Simulation summary

According to HSE06, a defect pair of a niobium substitutional on tungsten and an interstitial hydrogen atom in 2H-Se2W (2H polytype, at the measured lattice, charge 0, C2v symmetry, local vibrational mode: the 3rd highest of 4) has an ω_harm of 781 1/cm.

At the LAK on r²SCAN geometries level, an O atom (bonded to 2 Ga and 1 Zn; 2.77 Å from the defect) at interstitial H (charge -1; as a hydroxyl; nearest metals Ga at 2.4 Å, Zn at 2.7 Å, Ga at 2.8 Å, Ga at 3.0 Å and Ga at 3.0 Å) in amorphous Ga-Zn oxide (Ga:Zn = 2:1) (remark: such values missed their lab check; a learned potential made the glass; metals trap two of the electrons) shows an electric quadrupole coupling constant C_Q of the O-17 nucleus of 3.17 MHz.

According to DD-PBE0 on HSE06 geometries, a defect pair of an indium substitutional on tin and a nitrogen substitutional on oxygen in rutile O2Sn [No. 136] (charge +3, spin 1/2, about C1 symmetry, nucleus: Sn with 6 O at 2.02 to 2.35 Å, 3.38 Å from the atom with the most spin) has an atomic spin population (Voronoi partitioning) of 0.002 electrons.

According to r2SCAN, 3C-SiC (space group F-43m) doped with 3.0×10²¹ cm⁻³ Tl occupying 6.25% of the Si sites (neutral dopants on a regular lattice, r2SCAN cell of the dopant-free crystal) (remark: not checked against measurements) has an average relative lattice constant change expected on relaxing the supercell of 1.233 %, a linear lattice dilation per unit dopant density of 4.08 Å3 and a calculated lattice-strain contribution to the doping-induced band gap change of 0.024 eV.

According to ωB97M-V/SMD//B3LYP-D4, the aqueous cleavage of the Ti-N bond of Ti(OH)3-NHTi(OH)3 (a cluster model of the oxidised surface of a nitride of Ti) by H2O2 (keeping its O-O bond) (3 further explicit waters, etchant at 1 mol/L, a path on which the metal first binds the new group) (remark: this method missed its lab check; the metal has fewer neighbors than in many solids, so may react far more easily than its film; the metal may hold too few waters; ωB97M-V's barriers on metals are below measured ones; forms with a further bridge, which can be much lower, were left out) has a gas-phase electronic energy component of the Gibbs free energy of activation at 25 °C of 36.9 kJ/mol, a continuum solvation component of the Gibbs free energy barrier at 25 °C of 10.2 kJ/mol, a zero-point correction to the Gibbs free energy barrier at 25 °C of -13.6 kJ/mol, a thermal enthalpy component of the free energy barrier at 25 °C of 1.2 kJ/mol and a contribution of the entropy of activation to ΔG‡ at 25 °C (−TΔS‡) of -3.0 kJ/mol.

At the HSE06 on r²SCAN geometries level, GaAlAs2 (P-4m2) with S on 3.12% of the As sites (6.8×10²⁰ cm⁻³) (ordered alloy, periodic array of neutral dopants, at the undoped r2SCAN lattice, no spin-orbit coupling) (remark: this method missed its lab check; the sampled k-points may miss some valleys) shows a Fermi energy EF above the valence-band maximum (VBM) of 2.224 eV, a blue shift of the absorption edge of 0.357 eV, a conduction-electron optical mass m_opt of 0.330 mₑ and an unscreened Drude plasma energy of 1.69 eV.

According to HISS, interstitial H in amorphous InGaZnO4 (cooled at 270 K/ps) (mean over sites) (remark: a learned potential made the glass; not checked against measurements; some of its traps are shallow in r2SCAN, and may ionise in a larger cell) has an E_CBM - E(+/−) of -0.26 eV and a trap depth below EC of the (+1/-1) level, after any downhill migration hop in each charge state of -0.23 eV.

At the r²SCAN+rVV10 level, the band of the bend of CH bonded to two C and Co (mixed with the C-C stretch of CH bonded to two C and Co; the highest in wavenumber of 6 such; 2 modes per cell) at the reacting site after the step CoCp(CO)2 → Co(C5H5)(CO)* + CO* on bare ruthenium (0001) substrate (computational cell 1.0 nm² in area) (remark: the product may have lower forms) shows a contrib. of named motion to band of 61 %.

At the DD-PBE0 on r²SCAN geometries level, a single interstitial Ni atom in a-Zn2SiO4 (defect charge +1, EF at mid-gap, mean over cells (lowest-energy site in each)) (remark: not checked against measurements; a learned potential made the glass) shows an incorporation energy relative to an isolated Ni atom of -3.60 eV.

According to TASK, interstitial H defect near the a-SiO2/β-Ga2O3 interface with (-201) orientation (1.6 Å inside a-SiO2 from interface 2, coordinated by 1 O (q = +1) or 1 Ga (q = -1)) (remark: one site in one model; shallow levels aren't counted; its depth differs with its charge) has a stable charge state at EF = VBM of β-Ga2O3 of 1 e and a stable charge state at EF = CBM of β-Ga2O3 of -1 e.

At the HSE06 level, N on Si's site with added H near the interface of pseudomorphic Si0.75Ge0.25 on Si(001) (at a depth of 7.2 Å in the Si from interface 1) (remark: one site in one model; not checked against measurements) shows a dissociation energy for release of a free H atom, defect charge q = 0 in both initial and final states of 2.91 eV, a binding energy with respect to free atomic hydrogen (positive if favorable) for a Fermi level at the Si0.75Ge0.25 valence band edge of 2.72 eV, an energy gain on capture of a neutral H atom from vacuum (Fermi level at the centre of the Si0.75Ge0.25 gap, positive if exothermic) of 2.91 eV and a H binding energy relative to the gas-phase atom (positive when bound, electron chemical potential at the Si0.75Ge0.25 CBM) of 2.63 eV.

According to r²SCAN molecular dynamics, the recoil ejection of H from the surface of fully H-terminated Si(111) surface dosed with a further 6.9 H atoms per nm² (single recoil event of 4.243 eV, outermost H knocked outward at 0° to the surface normal, 1 H-Si bond to the substrate, 1.15 nm² supercell at 0 K) has a normal kinetic energy of the H atom at 1.94 fs of 3.59 eV, a normal kinetic energy of the H atom at 4.16 fs of 2.24 eV, a normal kinetic energy of the H atom at 7.02 fs of 0.99 eV, a normal kinetic energy of the H atom at 11.61 fs of 0.34 eV and a normal kinetic energy of the H atom at 20.76 fs of 0.05 eV.

According to r²SCAN+rVV10, an O atom (bonded to Ru, and to La of the surface; one of 3 alike) of intact adsorbed RuO4 on hexagonal La2O3 with a bare (0001) surface (at a coverage of 0.83/nm²) has an O–Ru bond length of 1.73 Å, a distance from adsorbate O to the bonded surface La atom of 2.60 Å and a vertical offset Δz from the highest non-H atom of the pre-adsorption surface of 1.9 Å.

At the RPBE//rev-vdW-DF2 level, the reaction Co(iPr-amd)2(g) + Si2Cl6(g) → CoSi2(s) + 6 C2H4(g) + 4 HCN(g) + 6 HCl(g) (iPr-amd: N,N'-diisopropylacetamidinate) (remark: this method missed its lab check, putting depositions too far uphill) shows a ΔEel for the reaction of 11.67 eV, a Gibbs free energy change at 200 °C for gaseous reactants and products each at 1 bar of -0.16 eV, a Gibbs free energy change at 300 °C for gaseous reactants and products each at 1 bar of -2.30 eV and a Gibbs free energy change at 400 °C for gaseous reactants and products each at 1 bar of -4.43 eV.

At the harmonic transition-state theory on r²SCAN+rVV10//rev-vdW-DF2 level, the reaction Si2Cl6* → SiCl2SiCl3* + Cl* on Si-terminated TaSi2(10-12) precovered with 6.5 CH3 per nm² (1.53 nm² cell) (remark: the same calculation in rev-vdW-DF2 missed its lab check on clean surfaces' barriers; the surface itself rearranges; the barrier may be too low, as DFT didn't follow the whole path; may be too fast, as any rise to the separated fragments isn't counted) shows a log10 kf(200 °C) in s⁻¹ of 4.2, a log10 kf(300 °C) in s⁻¹ of 5.8, a log10 kf(400 °C) in s⁻¹ of 6.9 and a log10(sr) at 300 °C, with sr the reactive sticking coefficient without blocking by the layer of -6.7.

According to harmonic transition-state theory on optB88-vdW//rev-vdW-DF2, the reaction SiH3N(CH3)2* → SiH2N(CH3)2* + H* on Si-terminated NiSi2(111) precovered with 7.8 CO per nm² (1.15 nm² cell) (remark: the same calculation in rev-vdW-DF2 missed its lab check on clean surfaces' barriers; the surface itself rearranges; an adsorbed state may be short-lived; the layer has a lower arrangement that the search missed; the layer is metastable; may be too fast, as any rise to the separated fragments isn't counted) has a log10 kf(200 °C) in s⁻¹ of 4.2, a log10 kf(300 °C) in s⁻¹ of 5.7 and a log10 kf(400 °C) in s⁻¹ of 6.7.